Calculated properties

Formula  Symmetry  System  Method  Remark  Substitution energy [eV]
ZrSnS2Se2  P-1  Bi substituting for Sn, 1 in 4  rev-vdW-DF2  doubtful: it includes the strain energy of another functional's geometry  0.63